a-InGaZnO4 (low density, 5.24 g/cc), O atom (bonded to 2 In and 1 Zn; 3.96 Å from the defect) at an O vacancy (charge 0; the missing O was bonded to 3 In and 1 Zn; nearest metals In at 1.5 Å, In at 2.0 Å, Zn at 2.8 Å, In at 2.8 Å and In at 3.3 Å) by r2SCAN meta-GGA (remark: such values missed their lab check; a learned potential made the glass) → quadrupole coupling C_Q of ¹⁷O -4.04 MHz, field-gradient asymmetry η 0.88
amorphous In-Ga-Zn oxide (In:Ga:Zn = 4:1:1), Ga atom (bonded to 4 O; 2.67 Å from the defect) at interstitial H (charge -1; as a hydroxyl; nearest metals Zn at 2.2 Å, In at 2.4 Å, In at 2.6 Å, Ga at 2.7 Å and Zn at 3.2 Å) by r2SCAN meta-GGA (remark: such values missed their lab check; a learned potential made the glass; the structure isn't a minimum in HSE06; metals trap two of the electrons, and in HSE06 such forms are almost never as stable as charge +1; includes a lasting rearrangement of the glass) → quadrupole coupling C_Q of ⁷¹Ga -12.5 MHz, field-gradient asymmetry η 0.63
alpha-quartz silicon(IV) oxide in P3221, no. 154, arsenic–hafnium complex (As_{Si}–Hf_{Si}), charge +1, atom: Hf with 4 O at 1.90 to 1.99 Å, part of the defect by PBEsol ΔSCF on r2SCAN geometries (remark: such values missed their lab check, which had only other elements; the frozen core may make Hf's shifts 10 to 20% too large) → core-level Hf 4f binding-energy shift (relative to Hf on Si's site at charge 0) 1.13 eV
(001)-oriented monoclinic ZrO2 after surface hydroxylation (7.5 × 10¹⁴ OH/cm² in bridging sites), surface O atom (bonded to H and 2 Zr; donating an H bond to O; 0.7 Å below the surface's top heavy atom; one of 4 alike) by r2SCAN on r2SCAN+rVV10 geometries → Bader charge of O (ground state) -1.35 e, Bader charge of O (with the core hole, counting its charge) -0.83 e
Si(100)-(2×1), with one H on each dimer atom, etch step (*Si)2(*SiH)SiH + HCl(g) → (*Si)2SiHCl + *SiH2 (HCl breaking the Si-Si dimer bond; doped with P; P in place of a subsurface Si, two bonds from the site), 1.18 nm² cell by transition-state theory on r2SCAN+rVV10 (remark: this method missed its lab check on barriers; a state is metallic, and so sensitive to the k-mesh; for very heavy doping, and the dopant's effect is uncertain by about 0.1 eV) → log10 of the rate of crossing the barrier in s⁻¹ (from the gas at 1 Torr, per free site, 25 °C) -13.3, log10 of the rate of crossing the barrier in s⁻¹ (from the gas at 1 Torr, per free site, 250 °C) -5.9, log10 of the rate of crossing the barrier in s⁻¹ (from the gas at 1 Torr, per free site, 600 °C) -1.8, log10 of the rate constant of crossing the barrier in s⁻¹ (from the adsorbed state, 25 °C) -6.7
Ru(Me-amd)2(CO)2 adsorbed on Ru(0001), Me-amd: N,N'-dimethylacetamidinate by rev-vdW-DF2 → zero-point energy change on adsorption -0.01 eV, net Bader charge on the adsorbate -0.91 e, work function change on adsorption (one adsorbate per 1.59 nm²) -1.48 eV, highest harmonic wavenumber of the adsorbate 3051 cm-1
gas-phase electron-impact dissociative ionization RuCl3(OH) + e⁻ → OH⁺ + RuCl3 + 2e⁻ by B2GP-PLYP-D3(BJ)//ωB97X-D3(BJ) (remark: not checked against measurements) → thermochemical threshold energy at 0 K 15.70 eV
In2O3 (amorphous), In atom (bonded to 5 O; to 6 O without the defect; 2.17 Å from the defect) at an O vacancy (charge 0; the missing O was bonded to 4 In; nearest metals In at 1.8 Å, In at 2.2 Å, In at 2.9 Å, In at 3.0 Å and In at 3.1 Å) by LAK on r2SCAN geometries (remark: such values missed their lab check, which had only other elements; a learned potential made the glass; it may ionize in a larger cell; includes a lasting rearrangement of the glass; the sign means little, as η is near 1) → quadrupole coupling C_Q of ¹¹⁵In -253 MHz
SiMe2Cl2 adsorbed on amorphous HfO2 with 6.7 OH per nm², coverage 0.84 per nm², reacted: split into SiC2H6Cl (on O) and Cl (on Hf), 1 Si-Cl bond opened by rev-vdW-DF2//r2SCAN+rVV10 (remark: not checked against measurements; one small patch, and a learned potential made the glass; other products may be lower) → reactive adsorption energy from the gas (negative if exothermic) -1.63 eV
molybdenum in Im-3m, no. 229, [-111] step on the (211) surface, unreconstructed, one layer high by RPBE on rescaled PBEsol geometries (remark: not checked against measurements; not resolved from the numerical error) → step-step repulsion coefficient A (in an energy per length of A/w² for terraces of width w) -230 meV Å
α-Al2O3 in R-3c, C on Al's site next to a vacancy of Al, charge 0, spin 1, about C1 symmetry, nucleus: O with 3 Al at 1.87 to 1.94 Å, 5.09 Å from the atom with the most spin by r2SCAN on HSE06 geometries (remark: the ground state is unsure) → quadrupole coupling eQVzz/h of ¹⁷O -10.8 MHz, net spin on the atom (in its Voronoi cell) 0.676 electrons
wurtzite AlN with In on 8.33% of the cation sites, with the dopants filling adjacent basal planes in turn, stress-free, Al44In4N48 cell, single domain by HSE06 hybrid DFT (remark: not checked against measurements) → piezoelectric constant e33 1.43 C/m², piezoelectric constant e31 -0.59 C/m², piezoelectric constant e15 -0.35 C/m², piezoelectric constant e31,f of a clamped film -1.00 C/m²
an O vacancy near the interface of SiO2 on Si3N4, 2.6 Å into the amorphous SiO2 from interface 2, at a site bonded to 2 Si by HISS (remark: one site in one model; shallow levels aren't counted) → stable charge with the Fermi level at the VBM of amorphous Si3N4 2 e, stable charge with the Fermi level at the CBM of amorphous Si3N4 0.00 e
HfSiO4 in I41/amd, Mo on Si's site by HSE06 hybrid DFT (remark: less sure for a partly filled d or f shell; the host's gap may be too narrow) → transition level above valence band (-1/-3) 6.45 eV, transition level below conduction band (-1/-3) 0.77 eV